Simulation summary

PBE run on ScNb₃ [P2/m], uniaxial strain ∥ [100]: -3%, transverse dimensions constant finished: density of states within about 0.2 eV of the Fermi level = 1.263 states/eV per atom, uniaxial stress, positive in tension = -5.072 GPa
PBEsol+U run on BaSrNiWO₆ [F4̄3m], uniaxially strained by +1.6% along [001] finished: largest spin moment on one atom = 1.717 μB
PBE run on MnFeC₂O₆ [R3̄], biaxially strained by +1.5% in the (0001) plane finished: lattice constant a = 4.834 Å, lattice constant c = 15.37 Å, density = 3.698 g/cm³, mean distance to the nearest neighbour = 1.480 Å, shortest distance from O to its first shell of neighbours = 1.300 Å, longest distance from O to its first shell of neighbours = 1.300 Å
LDA run on Bi₃SbSe₃Te₃ [Cm], +3% biaxial strain in (001), no Poisson relaxation finished: energy relative to the unstrained cell = 13.87 meV/atom, mean in-plane stress, positive in tension = 2.205 GPa